Simulation summary

Formula; Space group; Functional; Result
rhombohedral Ag3VSeS3; #160; r²SCAN+rVV10 shifted to the HSE06 gap; "theoretical E_onset − E_g 0.41 eV; direct optical absorption onset E_onset at 10 μm⁻¹ 2.36 eV; absorption coefficient at 589 nm from direct transitions 1.1 per μm; ideal solar cell efficiency for a 0.5 μm thick absorber with direct absorption only 16.1 %"
monoclinic La4SiSeS2; #10; r²SCAN+rVV10; V/N 27 Å³ per atom